Calculated properties

[PBE] type-A CoSi2/Si interface with Ni first and a doping concentration of 3 × 10²⁰ cm⁻³: ideal work of separation = 2.37 J/m^2, Fermi-level depth (in the slab's own bands) = 0.00 eV, log₁₀ ρc (p-type) = -8.90 Ω cm²
[PBE] gate stack of TiN, 1.8 nm of HfO2 and 0.4 nm of interfacial SiO2 with 1 scandium atom(s) incorporated in the cap plane and 3 nitrogen atom(s) in the oxygen plane: ideal work of separation = 7.29 J/m^2
[PBEsol] TiC/1.8 nm HfO2/0.7 nm SiO2 gate stack with 3 N in the O layer and 4 Hf in the contact atomic layer: ideal work of separation = 8.50 J/m^2